{"formula": "Zr2TiAu", "sg": "P4/mmm", "xc": "EAM (force field)", "volume [Å³/atom]": 20.9}
{"formula": "MoCoRh5Pb", "sg": "Pmmm", "xc": "PET-OMat-S (machine-learned potential)", "remark": "without LO-TO splitting", "highest optical phonon frequency at Γ [cm-1]": 229}
{"formula": "ZnPd5As", "sg": "P4/mmm, #123", "xc": "r2SCAN-L", "density of states N(E) averaged over approximately E_F ± 0.2 eV [states/eV per atom]": 0.404}
{"formula": "NbAl", "sg": "P4/nmm, #129", "xc": "HSE06", "computed energy gap [eV]": 0.00}
{"formula": "CdSc2ZrO", "sg": "P4/mmm", "xc": "WC", "density of states N(E) averaged over approximately E_F ± 0.2 eV [states/eV per atom]": 0.540}
{"formula": "Ni2CuIn", "sg": "I4/mmm, #139", "xc": "HSE12", "remark": "without LO-TO splitting", "highest optical phonon frequency at Γ [cm-1]": 242}
{"formula": "PtZrSe3Te", "sg": "P3m1", "case": "on the lattice of HfZrSe3Te", "xc": "r2SCAN+rVV10", "avg. NN distance r_NN [Å]": 2.646, "mean distance between the platinum site and the 6 closest atoms [Å]": 2.539}
{"formula": "TaMoPt4", "sg": "Pmmm, #47", "xc": "HSE06", "density of states N(E) averaged over approximately E_F ± 0.2 eV [states/eV per atom]": 0.411, "Hill shear modulus [GPa]": 141.5, "aggregate Young's modulus Y (VRH) [GPa]": 366.0, "ν (Hill average)": 0.293, "longitudinal sound speed in the polycrystalline material [km/s]": 5.026, "polycrystalline transverse sound velocity [km/s]": 2.719}
{"formula": "hexagonal GST-147", "sg": "P-3m1, #164", "case": "+1.6% uniaxial strain along [1-100]", "xc": "r2SCAN+rVV10", "strain-induced change in total energy [meV per atom]": 1.550, "tension-positive uniaxial stress [GPa]": 0.986}
{"formula": "ZnHfO3", "sg": "R-3, #148", "xc": "r2SCAN", "min. optical phonon freq. at Γ (imag. as negative) [cm-1]": 109.9, "mean phonon thermal conductivity κ_ph at a temperature of 300 K [W m⁻¹ K⁻¹]": 5.022, "basal-plane (⊥ c) lattice thermal conductivity at T = 300 K [W m⁻¹ K⁻¹]": 5.287, "phonon thermal conductivity along the c-axis at 300 K [W m⁻¹ K⁻¹]": 4.492, "directionally averaged lattice thermal conductivity at 300 K without isotope scattering [W m⁻¹ K⁻¹]": 5.040}
{"formula": "BN", "sg": "P-6m2", "xc": "GFN1-xTB (tight binding)", "min. optical phonon freq. at Γ (imag. as negative) [cm-1]": 11.80}
{"formula": "Al3In2As5", "sg": "Imm2", "xc": "PBEsol", "directional harmonic mean hole mass ⟨1/m_h*⟩⁻¹ [m₀]": 0.151, "Hill shear modulus [GPa]": 33.87, "aggregate Young's modulus Y (VRH) [GPa]": 86.61, "ν (Hill average)": 0.279, "theoretical Vickers hardness (H_v, empirical model) [GPa]": 5.114}
{"formula": "BaSrIrNiO6", "sg": "F-43m", "xc": "rev-vdW-DF2+SOC", "remark": "doubtful: it includes the strain energy of another functional's geometry", "alloy formation enthalpy from the Fm-3m parent compounds Ba2IrNiO6 and Sr2IrNiO6 [meV per atom]": -14.94}
{"formula": "BaCu3", "sg": "R-3m, #166", "case": "on the lattice of BaPt3", "xc": "PBEsol", "density of states N(E) averaged over approximately E_F ± 0.2 eV [states/eV per atom]": 0.479, "Drude ħω_p (rms average over x, y and z) [eV]": 4.309, "ab-plane unscreened plasma frequency [eV]": 4.938, "free-carrier plasma energy in the c direction [eV]": 2.632, "ρ_0λ averaged over transport directions [10⁻¹⁶ Ω m²]": 17.09, "resistivity–mean free path product in the basal plane [10⁻¹⁶ Ω m²]": 13.67}
{"formula": "Mg4LaY", "sg": "F-43m, #216", "case": "-3% biaxial strain in the (110) plane", "xc": "MS-PBEl", "volume [Å³/atom]": 26.5}
{"formula": "Cs6Au2IBr3", "sg": "C2, #5", "xc": "PET-OMat-S (machine-learned potential)", "bulk modulus K [GPa]": 9}
{"formula": "AgCuGa2Se4", "sg": "I-42m, #121", "xc": "PBEsol", "Hill shear modulus [GPa]": 23.27, "aggregate Young's modulus Y (VRH) [GPa]": 62.40, "second-order elastic constant C11 [GPa]": 83.57, "second-order elastic constant C12 [GPa]": 54.86, "second-order elastic constant C13 [GPa]": 56.26, "second-order elastic constant C33 [GPa]": 87.01}
{"formula": "CaCu2O4", "sg": "I41/a", "xc": "r2SCAN", "volume [Å³/atom]": 10.9}
{"formula": "Nb3Al", "sg": "P4/mmm", "xc": "r2SCAN", "density of states N(E) averaged over approximately E_F ± 0.4 eV [states/eV per atom]": 0.666, "maximum zone-centre phonon frequency ω_max of the modelled cell [cm-1]": 312.9}
{"formula": "Cs2Ca2Br5Cl", "sg": "Amm2, #38", "xc": "PBEsol", "bulk modulus K [GPa]": 22}
{"formula": "ScPb", "sg": "Cmcm, #63", "xc": "N12", "density of states N(E) averaged over approximately E_F ± 0.2 eV [states/eV per atom]": 0.658, "average Fermi velocity [10⁵ m/s]": 3.965}
{"formula": "SrCaHf2O6", "sg": "Imm2, #44", "xc": "PBEsol", "volume [Å³/atom]": 13.1}
{"formula": "Rb2CuBi", "sg": "Cmcm, #63", "xc": "PET-OMat-S (machine-learned potential)", "bulk modulus K [GPa]": 14}
{"formula": "Pb3Zn2Se5", "sg": "R3m, #160", "case": "+2% biaxial strain in the (0001) plane", "xc": "rVV10", "computed minimum direct band gap [eV]": 0.685}
{"formula": "MgSn4Se5", "sg": "R-3m, #166", "case": "+0.5% biaxial strain in the (0001) plane", "xc": "PET-OMat-S (machine-learned potential)", "volume [Å³/atom]": 26.6}
{"formula": "Hf3Ge3N8", "sg": "R-3m", "xc": "PBEsol", "remark": "doubtful: two programs disagree under PBEsol", "ΔE_f [eV atom⁻¹]": -0.72}
{"formula": "Nb2RuCu", "sg": "Cmmm", "xc": "PBEsol", "density of states N(E) averaged over approximately E_F ± 0.2 eV [states/eV per atom]": 0.849, "average Fermi velocity [10⁵ m/s]": 4.540, "Hill shear modulus [GPa]": 62.19, "aggregate Young's modulus Y (VRH) [GPa]": 170.3, "Drude ħω_p (rms average over x, y and z) [eV]": 6.145, "ρ_0λ averaged over transport directions [10⁻¹⁶ Ω m²]": 7.154}
{"formula": "ZrAuIn", "sg": "F-43m, #216", "xc": "HSE06", "ΔE_f [eV atom⁻¹]": -0.58}
{"formula": "Sn2Pb2S3Se", "sg": "Cm, #8", "xc": "AM05", "remark": "doubtful: the cell and its end members may not have kept one structure", "alloy formation enthalpy from the C2/m parent compounds Pb4S3Se and Sn4S3Se [meV per atom]": 4.205}
{"formula": "PbGeSi4", "sg": "Cm, #8", "xc": "r2SCAN", "ΔE_f [eV atom⁻¹]": 0.16}
{"formula": "LiTiPdTl", "sg": "F-43m", "xc": "SCAN", "directional harmonic mean hole mass ⟨1/m_h*⟩⁻¹ [m₀]": 0.830}
{"formula": "InGa5P4As2", "sg": "P3m1, #156", "xc": "PBEsol", "polycrystalline transverse sound velocity [km/s]": 3.075, "Debye temperature (elastic) [K]": 364.1}